Simulation summary

Within ωB97X-D3(BJ), gaseous HI⁻ (doublet, in loosely held pieces, anion of: hydrogen iodide) is found to have a Hirshfeld charge of the iodine atom of -0.79 e, a Hirshfeld charge of the hydrogen atom of -0.21 e, a Hirshfeld spin population on the I atom of 0.33 and a Hirshfeld spin population on the H atom of 0.67.